Computed values

formula & symmetry & case & theory & remark & result & measured \\
\hline
MoTaS$_{2}$Te$_{2}$ & P-6m2, hexagonal & - & GGA-PBE & - & density of states within about 0.2 eV of the Fermi level 0.573 states/eV per atom & - \\
CaF2-type cobalt disilicide & - & +2.25% shear strain between [110] and [001] & GGA-PBE & - & density of states within about 0.2 eV of the Fermi level 0.353 states/eV per atom; mean Fermi velocity 7.251 10⁵ m/s; energy relative to the unstrained cell 1.944 meV/atom; shear stress 2.090 GPa & - \\
Pt$_{3}$S$_{4}$Se$_{2}$ & P-3m1, trigonal & - & rSCAN & doubtful & density of states within about 0.2 eV of the Fermi level 0.117 states/eV per atom & - \\
AgAl & R-3m & -1% uniaxial strain along [1-100] & PW91 & - & density of states within about 0.2 eV of the Fermi level 0.345 states/eV per atom & - \\
HfTa2Si6 & C222 & +1.6% biaxial strain in the (010) plane & GGA-PBE & - & density of states within about 0.2 eV of the Fermi level 0.225 states/eV per atom; energy relative to the unstrained cell 10.07 meV/atom; mean in-plane stress, positive in tension 6.509 GPa & - \\
Ni$_{3}$Co$_{3}$FeMn & R-3m, rhombohedral & +1.6% biaxial strain in the (0001) plane, other dimensions held & r²SCAN & - & density of states within about 0.2 eV of the Fermi level 0.668 states/eV per atom; spin polarisation near the Fermi level -59.83 %; largest spin moment on one atom 3.436 μB & - \\
V$_{3}$Nb$_{3}$As$_{2}$ & R32, rhombohedral & -0.8% uniaxial strain along [11-20] & r²SCAN & doubtful & density of states within about 0.2 eV of the Fermi level 0.494 states/eV per atom & - \\
Bi$_{3}$AlSc$_{2}$ & P-6m2, hexagonal & - & GGA-PBEsol & - & density of states within about 0.2 eV of the Fermi level 0.353 states/eV per atom & - \\
Al$_{3}$Ni$_{2}$Co & P4/mmm, tetragonal & +4.5% shear strain between [100] and [001] & PBE+rVV10L & - & density of states within about 0.2 eV of the Fermi level 0.499 states/eV per atom; energy relative to the unstrained cell 9.783 meV/atom; shear stress 5.833 GPa & - \\
B2 RuSc & Pm-3m, cubic & - & GGA-PBE & - & density of states within about 0.2 eV of the Fermi level 0.914 states/eV per atom; mean Fermi velocity 5.245 10⁵ m/s; shear modulus (Hill average) 53.64 GPa; Young's modulus (Hill average) 143.2 GPa; elastic constant C11 240.4 GPa; elastic constant C12 96.42 GPa & Young's modulus = 155 GPa (B2) \\
TiMoCN & R3m & - & r²SCAN & - & density of states within about 0.2 eV of the Fermi level 0.376 states/eV per atom; mean Fermi velocity 5.397 10⁵ m/s & - \\
AuTh & Cmcm, orthorhombic & - & LDA & - & density of states within about 0.2 eV of the Fermi level 1.127 states/eV per atom; mean Fermi velocity 3.092 10⁵ m/s & - \\
Zr2VRu3Si3 & Amm2 & +5.4% shear strain between [100] and [010] & LDA & - & density of states within about 0.2 eV of the Fermi level 0.761 states/eV per atom; largest spin moment on one atom 0.000 μB & - \\
ordered Ta$_{0.5}$Nb$_{0.5}$N & P-6m2, hexagonal & - & LDA & - & density of states within about 0.2 eV of the Fermi level 0.080 states/eV per atom & - \\
IrPtSi & F-43m, cubic & - & GGA-PBEsol & - & density of states within about 0.2 eV of the Fermi level 0.295 states/eV per atom; mean Fermi velocity 10.44 10⁵ m/s; shear modulus (Hill average) 97.97 GPa; Young's modulus (Hill average) 261.1 GPa; Poisson's ratio (Hill average) 0.333; longitudinal speed of sound in a polycrystal 5.013 km/s & - \\
W$_{2}$Ta & Fmmm, orthorhombic & - & GGA-PBEsol & - & density of states within about 0.2 eV of the Fermi level 0.437 states/eV per atom; mean Fermi velocity 7.795 10⁵ m/s & - \\